According to r²SCAN, a Ga atom (bonded to 5 O; 3.71 Å from the defect) at interstitial H (charge -1; as H on metal; nearest metals Zn at 1.6 Å, In at 1.8 Å, In at 3.4 Å, In at 3.4 Å and Zn at 3.4 Å) in a-InGaZnO4 (cooling rate 3 K/ps) (remark: not checked against measurements; a learned potential made the glass; usually not the lowest form at this charge; includes a lasting rearrangement of the glass; without the cell's charged background, about 0.2 eV higher per unit of positive charge; with the core hole its sign may differ) has an initial-state chemical shift of the Ga 1s binding energy from its mean in the defect-free film of -0.03 eV and an initial-state Ga 1s core-level shift (CLS) from the same atom's binding energy in the pristine structure of -0.07 eV.
At the r²SCAN level, a Ga atom (bonded to 4 O; 2.34 Å from the defect) at interstitial H (charge -1; as a hydroxyl; nearest metals Ga at 2.3 Å, Zn at 2.3 Å, In at 2.6 Å, Ga at 2.8 Å and Ga at 3.0 Å) in amorphous multicomponent oxide with In, Ga and Zn cations in a mole ratio of 1:2:1 (remark: not checked against measurements; a learned potential made the glass; it may ionize in a larger cell; metals trap two of the electrons, and in HSE06 such forms are almost never as stable as charge +1; without the cell's charged background, about 0.2 eV higher per unit of positive charge; with the core hole its sign may differ) shows an initial-state chemical shift of the Ga 1s binding energy from its mean in the defect-free film of 0.22 eV and an initial-state Ga 1s core-level shift (CLS) from the same atom's binding energy in the pristine structure of -0.11 eV.
At the r²SCAN level, a Ga atom (neighbours O at 1.80, 1.83, 1.85 and 1.86 Å; nearest metal Ga at 2.97 Å) in amorphous multicomponent oxide with In, Ga and Zn cations in a mole ratio of 4:2:3 (quenched, defect-free, sample ID 5) (remark: not checked against measurements; a learned potential made the glass) shows an initial-state chemical shift of the Ga 1s binding energy from its mean in the defect-free film of -0.62 eV.
According to r²SCAN, a Ga atom (bonded to 4 O; to 5 O without the defect; 2.36 Å from the defect) at an O vacancy (charge +2; the missing O was bonded to 4 Ga; nearest metals Ga at 2.1 Å, Ga at 2.2 Å, Ga at 2.3 Å, Ga at 2.4 Å and Ga at 3.3 Å) in amorphous-phase Ga2O3 (remark: not checked against measurements; a learned potential made the glass; without the cell's charged background, about 0.2 eV higher per unit of positive charge; with the core hole its sign may differ) has an initial-state chemical shift of the Ga 1s binding energy from its mean in the defect-free film of 0.41 eV and an initial-state Ga 1s core-level shift (CLS) from the same atom's binding energy in the pristine structure of 0.35 eV.
According to r²SCAN, a Ga atom (bonded to 4 O; 2.60 Å from the defect) at interstitial H (charge +1; as a hydroxyl; nearest metals Ga at 2.4 Å, Ga at 2.6 Å, In at 2.8 Å, Zn at 3.1 Å and In at 3.3 Å) in amorphous In-Ga-Zn oxide (In:Ga:Zn = 1:1:2) (remark: not checked against measurements; a learned potential made the glass; without the cell's charged background, about 0.2 eV higher per unit of positive charge; with the core hole its sign may differ) has an initial-state chemical shift of the Ga 1s binding energy from its mean in the defect-free film of -0.20 eV and an initial-state Ga 1s core-level shift (CLS) from the same atom's binding energy in the pristine structure of 0.09 eV.
According to r²SCAN, a Ga atom (bonded to 4 O; 3.35 Å from the defect) at interstitial H (charge -1; as a hydroxyl; nearest metals Ga at 2.5 Å, In at 2.6 Å, Ga at 2.8 Å, In at 3.2 Å and In at 3.3 Å) in amorphous oxide of In and Ga in the atomic ratio 1:1 (remark: not checked against measurements; a learned potential made the glass; metals trap two of the electrons, and in HSE06 such forms are almost never as stable as charge +1; without the cell's charged background, about 0.2 eV higher per unit of positive charge; with the core hole its sign may differ) has an initial-state chemical shift of the Ga 1s binding energy from its mean in the defect-free film of 0.47 eV and an initial-state Ga 1s core-level shift (CLS) from the same atom's binding energy in the pristine structure of 0.04 eV.
At the r²SCAN level, a Ga atom (bonded to 4 O; 3.17 Å from the defect) at an O vacancy holding two H (charge +2; as one H on metal and a hydroxyl; the missing O was bonded to 2 Ga and 1 Zn; nearest metals Ga at 1.8 Å, Zn at 1.9 Å, Ga at 2.0 Å, Ga at 3.2 Å and Ga at 3.4 Å) in amorphous multicomponent oxide with In, Ga and Zn cations in a mole ratio of 1:1:4 (remark: not checked against measurements; a learned potential made the glass; without the cell's charged background, about 0.2 eV higher per unit of positive charge; with the core hole its sign may differ) shows an initial-state chemical shift of the Ga 1s binding energy from its mean in the defect-free film of 0.12 eV and an initial-state Ga 1s core-level shift (CLS) from the same atom's binding energy in the pristine structure of 0.31 eV.
According to r²SCAN, a Ga atom (bonded to 4 O; 2.70 Å from the defect) at an O vacancy (charge +2; the missing O was bonded to 1 In and 2 Ga; nearest metals In at 2.2 Å, Ga at 2.7 Å, Ga at 2.8 Å, In at 3.3 Å and Ga at 3.5 Å) in amorphous multicomponent oxide with In, Ga and Zn cations in a mole ratio of 1:4:1 (remark: not checked against measurements; a learned potential made the glass; without the cell's charged background, about 0.2 eV higher per unit of positive charge; with the core hole its sign may differ) has an initial-state chemical shift of the Ga 1s binding energy from its mean in the defect-free film of 0.12 eV and an initial-state Ga 1s core-level shift (CLS) from the same atom's binding energy in the pristine structure of 0.42 eV.
At the r²SCAN level, a Ga atom (bonded to 3 O; to 4 O without the defect; 1.26 Å from the defect) at an O vacancy holding one H (charge -1; as H on metal; the missing O was bonded to 2 Ga and 2 Zn; nearest metals Ga at 1.3 Å, Zn at 1.8 Å, Zn at 2.0 Å, Zn at 3.1 Å and Ga at 3.6 Å) in amorphous multicomponent oxide with In, Ga and Zn cations in a mole ratio of 1:3:6 (remark: not checked against measurements; a learned potential made the glass; metals trap two of the electrons, and in HSE06 such forms are almost never as stable as charge +1; includes a lasting rearrangement of the glass; without the cell's charged background, about 0.2 eV higher per unit of positive charge; with the core hole its sign may differ) shows an initial-state chemical shift of the Ga 1s binding energy from its mean in the defect-free film of 0.11 eV and an initial-state Ga 1s core-level shift (CLS) from the same atom's binding energy in the pristine structure of 0.28 eV.
According to r²SCAN, a Ga atom (bonded to 4 O; 3.09 Å from the defect) at an O vacancy (charge +2; the missing O was bonded to 2 In and 2 Zn; nearest metals Zn at 2.2 Å, Zn at 2.7 Å, In at 2.9 Å, Ga at 3.1 Å and Ga at 3.1 Å) in amorphous multicomponent oxide with In, Ga and Zn cations in a mole ratio of 3:1:1 (remark: not checked against measurements; a learned potential made the glass; without the cell's charged background, about 0.2 eV higher per unit of positive charge; with the core hole its sign may differ) has an initial-state chemical shift of the Ga 1s binding energy from its mean in the defect-free film of 0.07 eV and an initial-state Ga 1s core-level shift (CLS) from the same atom's binding energy in the pristine structure of -0.06 eV.
At the r²SCAN level, a Ga atom (with a share of the trapped electrons; neighbours O at 1.82, 2.00 and 2.01 Å; H at 2.18 Å; nearest metal Ga at 2.46 Å; 1.61 Å from the defect) at an O vacancy holding one H (charge -1; as H on metal; the missing O was bonded to 2 Ga and 1 Zn; nearest metals Ga at 1.6 Å, Ga at 1.7 Å, Zn at 2.1 Å, Zn at 2.6 Å and Zn at 3.5 Å) in amorphous oxide of Ga and Zn in the atomic ratio 1:2 (remark: not checked against measurements; a learned potential made the glass; metals trap two of the electrons, and in HSE06 such forms are almost never as stable as charge +1; without the cell's charged background, about 0.2 eV higher per unit of positive charge; with the core hole its sign may differ) shows an initial-state chemical shift of the Ga 1s binding energy from its mean in the defect-free film of 0.24 eV and an initial-state Ga 1s core-level shift (CLS) from the same atom's binding energy in the pristine structure of 0.05 eV.
At the r²SCAN level, a Ga atom (bonded to 4 O; 1.84 Å from the defect) at an O vacancy (charge +2; the missing O was bonded to 2 Ga and 2 Zn; nearest metals Ga at 1.8 Å, Zn at 2.3 Å, Zn at 2.6 Å, Ga at 2.6 Å and Zn at 3.0 Å) in amorphous oxide of Ga and Zn in the atomic ratio 2:1 (remark: not checked against measurements; a learned potential made the glass; includes a lasting rearrangement of the glass; without the cell's charged background, about 0.2 eV higher per unit of positive charge; with the core hole its sign may differ) shows an initial-state chemical shift of the Ga 1s binding energy from its mean in the defect-free film of 0.52 eV and an initial-state Ga 1s core-level shift (CLS) from the same atom's binding energy in the pristine structure of 0.50 eV.